Computed values

1. GdHIF (space group R-3m): r²SCAN+rVV10 occupation n_5d per Gd atom 1.6, gadolinium 5d band centre (filled states only, valence band top at zero) -3.12 eV, occupation n_4f per Gd atom 7.1, gadolinium 4f band centre (filled states only, valence band top at zero) -4.28 eV, occupation n_1s per H atom 1.2, hydrogen 1s band centre (filled states only, valence band top at zero) -2.27 eV
2. YRuPtGe2 (space group I-4m2): r²SCAN occupation n_4d per Y atom 2.0, centre of gravity of the occupied Y 4d states with respect to the Fermi energy -2.93 eV, occupation n_4d per Ru atom 7.5, centre of gravity of the occupied Ru 4d states with respect to the Fermi energy -2.56 eV, occupation n_5d per Pt atom 8.9, centre of gravity of the occupied Pt 5d states with respect to the Fermi energy -4.49 eV
3. YbPdGe (space group Imm2): r²SCAN occupation n_5d per Yb atom 1.9, centre of gravity of the occupied Yb 5d states with respect to the Fermi energy -3.44 eV, occupation n_4f per Yb atom 13.6, centre of gravity of the occupied Yb 4f states with respect to the Fermi energy -0.47 eV, occupation n_4d per Pd atom 9.2, centre of gravity of the occupied Pd 4d states with respect to the Fermi energy -3.37 eV
4. La2Au4SnGe3 (space group P-4m2): r²SCAN occupation n_5s per Sn atom 1.5, centre of gravity of the occupied Sn 5s states with respect to the Fermi energy -7.59 eV, occupation n_5p per Sn atom 2.7, centre of gravity of the occupied Sn 5p states with respect to the Fermi energy -3.60 eV, occupation n_4s per Ge atom 1.5, centre of gravity of the occupied Ge 4s states with respect to the Fermi energy -8.75 eV
5. C3H6O2 (space group Pnma): r²SCAN+rVV10 occupation n_2p per C atom 2.7, carbon 2p band centre (filled states only, valence band top at zero) -4.96 eV, occupation n_1s per H atom 0.7, hydrogen 1s band centre (filled states only, valence band top at zero) -5.20 eV, occupation n_2p per O atom 4.7, oxygen 2p band centre (filled states only, valence band top at zero) -3.34 eV
6. Cu6Zn2Ge (space group P-1): r²SCAN occupation n_4p per Ge atom 3.6, centre of gravity of the occupied Ge 4p states with respect to the Fermi energy -4.47 eV
7. MgNiAl (space group Pnma): r²SCAN occupation n_3d per Ni atom 9.0, centre of gravity of the occupied Ni 3d states with respect to the Fermi energy -1.95 eV, occupation n_3p per Al atom 2.8, centre of gravity of the occupied Al 3p states with respect to the Fermi energy -3.34 eV
8. Co3S4 (space group C2/m): r²SCAN occupation n_3d per Co atom 7.6, cobalt 3d band centre (filled states only, valence band top at zero) -2.42 eV, occupation n_3p per S atom 4.6, sulfur 3p band centre (filled states only, valence band top at zero) -4.34 eV
9. MnIn2PaO6 (space group R3): r²SCAN+U occupation n_6d per Pa atom 1.5, centre of gravity of the occupied Pa 6d states with respect to the Fermi energy -6.53 eV, occupation n_5f per Pa atom 1.7, centre of gravity of the occupied Pa 5f states with respect to the Fermi energy -2.79 eV, occupation n_2p per O atom 4.9, centre of gravity of the occupied O 2p states with respect to the Fermi energy -5.42 eV
10. Sc9Sn3C2 (space group P-3m1): r²SCAN occupation n_3d per Sc atom 1.8, centre of gravity of the occupied Sc 3d states with respect to the Fermi energy -2.04 eV, occupation n_5s per Sn atom 1.4, centre of gravity of the occupied Sn 5s states with respect to the Fermi energy -8.07 eV, occupation n_5p per Sn atom 3.4, centre of gravity of the occupied Sn 5p states with respect to the Fermi energy -2.73 eV
11. TiMoC2 (space group R3m): r²SCAN occupation n_3d per Ti atom 2.7, centre of gravity of the occupied Ti 3d states with respect to the Fermi energy -3.66 eV, occupation n_4d per Mo atom 4.9, occupation n_2p per C atom 3.3, centre of gravity of the occupied C 2p states with respect to the Fermi energy -3.90 eV
12. Ca3Pd4Ge4 (space group Immm): r²SCAN occupation n_4d per Pd atom 9.4, centre of gravity of the occupied Pd 4d states with respect to the Fermi energy -3.49 eV, occupation n_4s per Ge atom 1.5, centre of gravity of the occupied Ge 4s states with respect to the Fermi energy -8.82 eV, occupation n_4p per Ge atom 3.2, centre of gravity of the occupied Ge 4p states with respect to the Fermi energy -2.88 eV
13. MgSb2Te4 (space group C2/m): r²SCAN+rVV10 occupation n_5s per Sb atom 2.0, antimony 5s band centre (filled states only, valence band top at zero) -8.82 eV, occupation n_5p per Sb atom 2.7, occupation n_5s per Te atom 1.9, tellurium 5s band centre (filled states only, valence band top at zero) -11.07 eV, occupation n_5p per Te atom 4.5
14. Cs2Be3Se4 (space group Ibam): r²SCAN occupation n_5p per Cs atom 5.9, cesium 5p band centre (filled states only, valence band top at zero) -8.25 eV, occupation n_4p per Se atom 4.7, selenium 4p band centre (filled states only, valence band top at zero) -1.83 eV
15. Am2GeMoO8 (space group I-4): r²SCAN occupation n_6d per Am atom 1.1, americium 6d band centre (filled states only, valence band top at zero) -4.82 eV, occupation n_5f per Am atom 6.2, americium 5f band centre (filled states only, valence band top at zero) -0.64 eV, occupation n_4s per Ge atom 0.6, germanium 4s band centre (filled states only, valence band top at zero) -8.00 eV
16. TeSe (space group I4/m): r²SCAN+rVV10 occupation n_5s per Te atom 1.9, centre of gravity of the occupied Te 5s states with respect to the Fermi energy -11.27 eV, occupation n_5p per Te atom 3.7, centre of gravity of the occupied Te 5p states with respect to the Fermi energy -3.27 eV, occupation n_4p per Se atom 4.3, centre of gravity of the occupied Se 4p states with respect to the Fermi energy -3.39 eV